Simulation summary

1. Y5Sc3 (P4mm), neutral Y interstitial, 32-atom cell: DFT-PBEsol density of states within about 0.4 eV of the Fermi energy 1.536 states/eV per atom
2. Al4CuPt (C2/m): PET-OMAD-S (machine-learned potential) lowest ω_opt(Γ) (< 0 if imaginary) 78.98 cm-1
3. Au2Ta3 (001) surface (I4/mmm), t_film = 15.2 Å: EAM (force field) surface energy per unit area 0.71 J/m²
4. MgZn2S2Se (Cm), Ag substituting for Mg, 1 in 6: hybrid DFT (HSE06) (remark: doubtful: a hybrid seldom loses a moment, so this one has probably kept a false state from its start) computed largest Eg near the Fermi energy 2.920 eV, computed ε(lowest unoccupied) − ε(highest occupied) 0.000 eV, net spin magnetisation per cell 0.000 μ_B, largest on-site spin moment 0.000 μ_B
5. Ru2SrGe2 (100) surface (I4/mmm), t_film = 6.4 Å: DFT (r2SCAN) density of states within about 0.2 eV of the Fermi energy 0.605 states/eV per atom
6. NbCoSr2O6 (Fm-3m), Zn on the Co site, on 1 of 4 sublattice sites: GAM largest on-site spin moment 2.974 μ_B
7. Ge5C3 (I-42m): BEEF-vdW elastic stiffness coefficient c33 213.7 GPa, elastic stiffness coefficient c44 124.0 GPa, maximum phonon frequency at Γ (simulation cell) 617.8 cm-1, Poisson's ratio νH in the Hill approximation 0.167, Vickers hardness (empirical model) 15.23 GPa, longitudinal acoustic velocity (polycrystalline average) 6.714 km s⁻¹
8. Ag3AsSe4 (P-43m), Ge on the As site, on 1 of 4 sublattice sites: r²SCAN+SOC density of states within about 0.4 eV of the Fermi energy 0.426 states/eV per atom
9. Hf4Mn2Fe5Co (C2/m): DFT-PBEsol magnetic moment 0.79 μB per atom
10. PtScY (P31m), Ti on the Y site, on 1 of 9 sublattice sites: DFT-PBEsol substitutional energy 1.19 eV
11. In2PSb (10-10) surface (P-3m1), t_film = 6.9 Å: hybrid DFT (HSE06) (remark: doubtful: it includes the strain energy of another functional's geometry) surface energy per unit area 0.35 J/m²
12. Nb6Mo5Co (Immm): DFT (r2SCAN) mean atomic volume 16.3 Å3/atom
13. Rh3Ta2 (010) surface (Fdd2), t_film = 6.6 Å: HSE12s computed VBM–CBM gap 0.00 eV
14. Ti3Ge2 (100) surface (P4/mbm), t_film = 6.7 Å: WC (remark: doubtful: it includes the strain energy of another functional's geometry) surface energy per unit area 2.51 J/m²
15. ZnMgSe2 (010) surface (Pmc2_1), t_film = 21.3 Å: WC CBM depth below vacuum 4.00 eV
16. NbTe5 (Cmcm): r²SCAN+D3(BJ) a-axis lattice constant 3.801 angstrom, unit cell dimension b 14.38 angstrom, length of lattice vector c 13.88 angstrom, crystallographic density Dx 6.397 g/cm^3, avg. NN distance rNN 2.829 angstrom, avg. interlayer spacing 7.191 angstrom
17. Sn2ZnPdSr, (100)-oriented film, around 9 Å in thickness, indices relative to the ordered structure's axes: DFT (LDA) E_vac − EF 3.79 eV
18. PtIr2 (010) surface (Cmcm), t_film = 11.6 Å: HLE17 E_vac − EF 6.26 eV
19. CdZn4S2Te3 (Cm), neutral S vacancy (next to 4 Zn), 30-atom cell: hybrid DFT (HSE06) computed largest Eg near the Fermi energy 1.699 eV, computed ε(lowest unoccupied) − ε(highest occupied) 1.699 eV
20. Zr3Hf2S7Se3, vanadium on the Hf site (next to 2 S and 4 Se) in a sheet, on 1 of 4 sublattice sites: HSE12s CBM depth below vacuum 5.67 eV
21. Al3Ag2La (P6/mmm): BLYP density of states within about 0.4 eV of the Fermi energy 0.345 states/eV per atom
22. CrAu3 (I4/mmm), neutral Cr interstitial, 32-atom cell: DFT (r2SCAN) (remark: doubtful) displacement d_max of the most displaced host atom 0.824 angstrom
23. K2NiF4-type TiSr2O4 (100) surface, t_film = 5.8 Å: SevenNet-0 (machine-learned potential) surface energy per unit area 1.03 J/m²
24. MnFeSi4 (P4/mmm), Pb substituting for Si (next to 4 Mn and 1 Si), 1 in 36: MS0 (remark: doubtful: it includes the strain energy of another functional's geometry) substitutional energy 2.83 eV
25. CuAgCl8 (C2): vdW-DF-cx (remark: doubtful: it relaxed to a cell whose proportions differ from the given one's by over 8%) ΔH_mix relative to AgCl4 (C2/m) and CuCl4 (C2/m) 4.192 meV/atom
26. L12 Rh3Sc (111) surface, t_film = 9.0 Å: DFT-PBEsol density of states within about 0.2 eV of the Fermi energy 0.952 states/eV per atom
27. Mg4Au5Al (P4/mmm), (101) surface, 12.7 Å film: r²SCAN+D3(BJ)-ATM (remark: doubtful) density of states within about 0.2 eV of the Fermi energy 0.279 states/eV per atom
28. SnAg2BaS2Se2 (C2), Te on the Se site, on 1 of 8 sublattice sites: DFT-PBEsol substitutional energy 0.57 eV
29. In5PtY3 (10-10) surface (P-62m), t_film = 6.4 Å: HSEsol (remark: doubtful) density of states within about 0.2 eV of the Fermi energy 0.673 states/eV per atom
30. Si2CGe (Pmc2_1), Al on the Si site (site 1 of 4), on 1 of 16 sublattice sites: DFT (r2SCAN) a-axis lattice constant 3.386 angstrom, unit cell dimension b 6.166 angstrom, length of lattice vector c 11.52 angstrom, mean dopant-site bond length (CN = 2) 2.033 angstrom, change in cell volume per atom 0.033 %
31. RuIr3 (P63/mmc), Co substituting for Ru, 1 in 6: r²SCAN+rVV10 density of states within about 0.4 eV of the Fermi energy 1.030 states/eV per atom, spin polarization near the Fermi level -1.91 %, net spin magnetisation per cell 2.972 μ_B, largest on-site spin moment 2.133 μ_B
32. AlInY2N4 (Pm): r²SCAN+D3(BJ)-ATM computed largest Eg near the Fermi energy 1.349 eV, computed ε(lowest unoccupied) − ε(highest occupied) 1.349 eV